DFT results

Calculations on CaRh6Ge4 (space group P-6m2) with r²SCAN yield an optical dielectric constant (real part, 633 nm) of 0.60 and an imaginary dielectric function ε2(633 nm) of 22.
Calculations on Na2BaCeBr8 (sodium barium cerium bromide) (space group P2/m, monoclinic) with HSE yield a calculated Eg^dir of 1.44 eV, a calculated band gap in the presence of spin-orbit coupling of 1.27 eV and a calculated Eg^dir (with SOC) of 1.27 eV.
Calculations on intermetallic V3Co5 (space group Cmmm, orthorhombic) with r²SCAN yield a colour parameter L* of 79, a CIE 1976 a* coordinate of 1, a CIELAB b* of -1 and a metric chroma C*ab of 1.
Calculations on the 193Ir Mössbauer spectrum of Sr6NiIr (space group C2/m) with r2SCAN+rVV10 yield an isomer shift (IS) at the Ir site relative to Ir metal of 2.78 mm/s.
With r²SCAN, we obtain for Pr3Ni4Ge4 (praseodymium nickel germanide) (space group Immm, orthorhombic) a 4p orbital population per Ge atom (occupied states) of 3.0 and an EF-referenced center of mass of the occupied Ge 4p partial DOS of -2.91 eV.
With r²SCAN, we obtain for Yb2HfH8 (ytterbium hafnium hydride) (space group Imm2, orthorhombic) a ΔHf of -0.60 eV per atom.
Calculations on intermetallic Y3Au2Al7 (space group R-3m, rhombohedral) with r²SCAN yield a colour parameter L* of 81, a CIE 1976 a* coordinate of -1, a CIELAB b* of 2 and a metric chroma C*ab of 2.
With r²SCAN, we obtain for Na2CeSbS4 (space group P2/m, monoclinic) a maximum integrated spin magnetization within an atomic sphere of 0.99 μ_B.
Calculations on intermetallic Hf12Al3Sn (space group P4/mmm, tetragonal) with r²SCAN yield an interband imaginary permittivity ε″ at 0.5 eV of 76, an interband imaginary permittivity ε″ at 0.75 eV of 58, an interband imaginary permittivity ε″ at 1 eV of 52, an interband imaginary permittivity ε″ at 1.25 eV of 42, an interband imaginary permittivity ε″ at 1.5 eV of 30 and an interband imaginary permittivity ε″ at 2 eV of 25.
With r2SCAN+rVV10 shifted to the HSE06 gap, we obtain for Sr6Bi3As (strontium bismuth arsenide) (space group P21/c, monoclinic) a refractive index at 589 nm for light polarized at 6° to a of 3.55, a refractive index at 589 nm for light polarized along b of 3.70 and a n(589 nm) nearly ⊥ ab of 3.83.
Calculations on CdFeCl4 (cadmium iron chloride) (space group I-4, tetragonal) with HSE yield a calculated Eg^dir of 3.48 eV.
With r²SCAN, we obtain for K3NaOsO6 (potassium sodium osmium oxide) (space group R-3c, rhombohedral) a magnetization M of 0.00 μB per atom.
Calculations on lead pyrophosphate (Pb2P2O7) (space group P-1, triclinic) with r²SCAN yield a modulus of rigidity of 22.5 GPa, a Young's modulus of elasticity of 58.7 GPa, a Poisson's ratio ν of 0.31, a mass density of 6.29 g/cm³, a bulk modulus of elasticity of 46.3 GPa and an AU of 2.5. When it is measured, the density is 6.52 g/cm³.
Calculations on EuZn11 (space group I41/amd) with r²SCAN (remark: metallic, and in good metals electrons carry most of the heat) yield a ratio of bulk modulus to shear modulus of 1.43, a vl of 4.64 km/s, a transverse sound velocity of 2.79 km/s, a mean acoustic wave velocity of 3.09 km/s, a Debye temperature θD of 368 K and a minimum lattice thermal conductivity of 0.91 W/(m·K).
With r²SCAN, we obtain for intermetallic Mg2Pd3Sn (space group Cmmm, orthorhombic) an ωp of 6.45 eV, a r.m.s. Fermi speed of 8.75 ×10⁵ m/s, a product of resistivity and mean free path of 10.8 ×10⁻¹⁶ Ω m², a smallest intraband plasma frequency of 6.23 eV, an ωp,max of 6.88 eV and a ρ0λ along the best axis of 9.80 ×10⁻¹⁶ Ω m².
Calculations on K2SnSe3 (potassium tin selenide) (space group P-1, triclinic) with r2SCAN+rVV10 shifted to the HSE06 gap yield a refractive index at 589 nm for light polarized at 31° to a of 2.26, a refractive index n for 589 nm light polarised at 44° to the c axis of 2.38 and an index of refraction at 589 nm along a principal axis tilted 34° from b of 2.40.
With r2SCAN+rVV10, we obtain for Tl2ReBr2Cl4 (space group I4/mmm, tetragonal) an occupied Br 4p band centre relative to the VBM of -2.49 eV, a 3p orbital population per Cl atom (occupied states) of 5.4 and an occupied Cl 3p band centre relative to the VBM of -2.98 eV.
Calculations on LaYZn2As2O2 (space group P4mm) with r²SCAN yield a C11 of 182 GPa, a C12 of 36.0 GPa, a C13 of 43.6 GPa, a C33 of 109 GPa, a C44 of 16.9 GPa and a C66 of 44.7 GPa.
Calculations on CH3NH3C4H5O6 (space group P1) with HSE yield a calculated energy band gap of 6.10 eV.
Calculations on Tl2AgAlCl6 (thallium silver aluminum chloride) (space group P-3m1, trigonal) with r2SCAN+rVV10 yield an energy above the ground-state hull of 39 meV/atom, an atomisation energy per atom of 3.31 eV per atom, a mass density of 4.75 g/cm³ and a ΔEf with SOC of -1.326 eV per atom.
With r²SCAN, we obtain for intermetallic NbVNiIr (space group Pmmm, orthorhombic) a minimum Nb–Ni interatomic distance of 2.68 angstrom and a minimum V–Ir interatomic distance of 2.68 angstrom.
With r²SCAN, we obtain for Ca3Pa2ZrN6 (calcium protactinium zirconium nitride) (space group C2/m, monoclinic) a minimum Zr–N interatomic distance of 2.33 angstrom, a minimum Pa–N interatomic distance of 2.34 angstrom and a minimum Ca–N interatomic distance of 2.53 angstrom.
With r²SCAN, we obtain for Eu6AsO12 (space group R-3, rhombohedral) a Vzz at the As nucleus of 1.90 ×10²¹ V/m², an EFG asymmetry (As) of 0.00, a size of the As NMR quadrupolar coupling CQ of 14.3 MHz and a highest-frequency As NQR line of 7.14 MHz.
Calculations on AuBO3 (space group P21/c, monoclinic) with r2SCAN + SOC yield a hole-band spin splitting of 0.00 meV, a coefficient α of the SOC-induced valence-band spin splitting of 0.00 eV Å, a conduction band spin-splitting energy of 0.00 meV and a spin-splitting coefficient α for conduction electrons of 0.00 eV Å.
Calculations on YPd2F11 (space group I4/mcm) with r²SCAN yield a 4d orbital population per Y atom (occupied states) of 0.9, an occupied Y 4d band centre relative to the VBM of -3.90 eV, a 4d orbital population per Pd atom (occupied states) of 7.5, an occupied Pd 4d band centre relative to the VBM of -3.60 eV, a 2p orbital population per F atom (occupied states) of 5.5 and an occupied F 2p band centre relative to the VBM of -2.93 eV.
With r²SCAN, we obtain for MnCo3C (manganese cobalt carbide) (space group Pm-3m, cubic) a Vzz at the Mn nucleus of 0.00 ×10²¹ V/m², a Vzz at the Co nucleus of -2.26 ×10²¹ V/m², an EFG asymmetry (Co) of 0.00, a size of the Co NMR quadrupolar coupling CQ of 22.9 MHz, a highest-frequency Co NQR line of 4.91 MHz and a Vzz at the C nucleus of 0.00 ×10²¹ V/m².
With r²SCAN, we obtain for Y2MnPt4Al3 (space group P-4m2) an ωp of 2.37 eV, a r.m.s. Fermi speed of 2.63 ×10⁵ m/s, a product of resistivity and mean free path of 26.3 ×10⁻¹⁶ Ω m², a smallest intraband plasma frequency of 2.23 eV, an ωp,max of 2.44 eV and a ρ0λ along the best axis of 25.8 ×10⁻¹⁶ Ω m².
Calculations on Ni12GeB5 (space group Immm) with r²SCAN yield an interband imaginary permittivity ε″ at 3 eV of 9.6 and an interband imaginary permittivity ε″ at 5 eV of 7.6.
Calculations on Fe4Ni15Rh (space group P4/mmm) with r²SCAN yield a density of states at the Fermi energy of 0.77 per eV per atom.
Calculations on Cs3Pr2HoSe6 (cesium praseodymium holmium selenide) (space group C2/m, monoclinic) with r2SCAN+rVV10 yield a CBM effective mass of 0.49 m0.
Calculations on intermetallic GdNiAl4 (space group Cmcm, orthorhombic) with r²SCAN yield a d ln M/d ln V of 0.07 and a bulk modulus of elasticity of 96.9 GPa.
Calculations on CaIrGe (calcium iridium germanide) (space group P4/nmm, tetragonal) with r²SCAN yield a 5d orbital population per Ir atom (occupied states) of 8.2, an EF-referenced center of mass of the occupied Ir 5d partial DOS of -3.20 eV, a 4s orbital population per Ge atom (occupied states) of 1.5, an EF-referenced center of mass of the occupied Ge 4s partial DOS of -9.35 eV, a 4p orbital population per Ge atom (occupied states) of 3.3 and an EF-referenced center of mass of the occupied Ge 4p partial DOS of -3.59 eV.